r2SCAN meta-GGA gives ZrFeP [P-62m, no. 189] a heat of formation of -1.0 eV atom⁻¹.

r2SCAN meta-GGA gives Y5TaWO12 [P-1, no. 2] a heat of formation of -3.5 eV atom⁻¹.

r2SCANh gives Ga6Al7SbAs14 [R3, no. 146] (spin polarization neglected) a heat of formation of -0.5 eV atom⁻¹.

r2SCAN+rVV10 predicts that Cs2BaTe2 [P-3m1, no. 164] has a heat of formation of -1.5 eV atom⁻¹.

r2SCAN+rVV10 gives Hf5Pt2Cu3In3Pb2 [Cm, no. 8] a heat of formation of -0.4 eV atom⁻¹.

r2SCAN meta-GGA gives Hf3SnB8O20 [P1] a heat of formation of -2.8 eV atom⁻¹.

r2SCAN+U predicts that Ta2MoO6 [P-31m, no. 162] has a heat of formation of -2.7 eV atom⁻¹.

r2SCAN meta-GGA predicts that NdMg2Ni9 [R-3m, no. 166] has a heat of formation of -0.2 eV atom⁻¹.

r2SCAN meta-GGA predicts that YPd5Al2 [I4/mmm, no. 139] has a heat of formation of -1.0 eV atom⁻¹.

r2SCAN meta-GGA gives TlHf4Zr2N7 [R-3m] a heat of formation of -1.7 eV atom⁻¹.

r2SCAN meta-GGA predicts that Sc2MoC2Cl [P63/mmc, no. 194] has a heat of formation of -1.0 eV atom⁻¹.

r2SCAN meta-GGA gives Sc16Pt48B [Fm-3m, no. 225] (spin polarization neglected) a heat of formation of -1.1 eV atom⁻¹.

r2SCAN+rVV10 predicts that KSbTe2 [Fd-3m, no. 227] has a heat of formation of -0.6 eV atom⁻¹.

r2SCAN meta-GGA gives BaFe3Si3 [P63/m, no. 176] a heat of formation of 0.0 eV atom⁻¹.

r2SCAN+rVV10 predicts that Sr3Te2Br2 [I213, no. 199] has a heat of formation of -2.1 eV atom⁻¹.

r2SCAN meta-GGA predicts that Cu5FeS4 [R3m, no. 160] has a heat of formation of -0.3 eV atom⁻¹. In the lab, Cu5FeS4 (bornite, Pbca) shows a formation enthalpy of -371.6 kJ/mol (298.15 K).

r2SCAN meta-GGA predicts that Zr6Sn3C4 [P63/mmc, no. 194] has a heat of formation of -0.8 eV atom⁻¹.

r2SCAN+U gives Rb2CoAs2O7 [P-421m, no. 113] a heat of formation of -1.7 eV atom⁻¹.

r2SCAN+rVV10 predicts that Li2MgCl4 [P4122, no. 91] has a heat of formation of -2.2 eV atom⁻¹.

GGA-PBEsol gives Ti3S [P4/nmm] a heat of formation of -0.7 eV atom⁻¹.

r2SCAN+U gives Y2Co2O7 [Fd-3m, no. 227] a heat of formation of -2.3 eV atom⁻¹.

r2SCAN+rVV10 predicts that Ba24Th7PaSbS55 [Cm, no. 8] has a heat of formation of -2.0 eV atom⁻¹.

r2SCAN+rVV10 predicts that Pb18Ti5TeO36 [Cm, no. 8] has a heat of formation of -1.6 eV atom⁻¹.

HSE06+D3 gives Cd5Zn(OH)S5Cl [Pm, no. 6] a heat of formation of -0.9 eV atom⁻¹.

r2SCAN+rVV10 predicts that Hg9Cd9Zn2Te4S16 [P2, no. 3] has a heat of formation of -0.5 eV atom⁻¹.

r2SCAN meta-GGA gives ScCoSi [Pnma, no. 62] a heat of formation of -0.8 eV atom⁻¹.

r2SCAN meta-GGA predicts that Ti25N26 [R-3m, no. 166] has a heat of formation of -1.9 eV atom⁻¹.

r2SCAN meta-GGA gives Sc17Mo3TcO36 [P1] a heat of formation of -3.4 eV atom⁻¹.

r2SCAN+rVV10 gives Cd3Si2Se6 [P-31c, no. 163] a heat of formation of -0.6 eV atom⁻¹.

r2SCAN meta-GGA predicts that calcium thiosilicate (Ca2SiS4) [Pnma, no. 62] has a heat of formation of -1.8 eV atom⁻¹.

r2SCAN+U+rVV10 predicts that β-divanadium pentoxide has a heat of formation of -2.2 eV atom⁻¹. In experiments on V2O5 (Pmmn), the formation enthalpy is -373 kcal/mol, or -2.31 eV/atom (298 K).

r2SCAN+D4 predicts that dibismuth tritelluride (Bi2Te3) [P-3m1, no. 164] has a heat of formation of -0.3 eV atom⁻¹. Experimentally, Bi2Te3 (R-3m) has a formation enthalpy of -77.4 kJ/mol (298 K).